A Zn atom (bonded to 4 O; 3.40 Å from the defect) at an O vacancy (charge +2; the missing O was bonded to 1 In, 1 Ga and 1 Zn; nearest metals In at 2.6 Å, Zn at 2.9 Å and Zn at 3.4 Å) in underdense amorphous InGaZnO4 of density 5.24 g/cm³ was studied in LAK on r2SCAN geometries (remark: such values missed their lab check; a learned potential made the glass; includes a lasting rearrangement of the glass), where its quadrupole coupling C_Q of ⁶⁷Zn equals -19.4 MHz.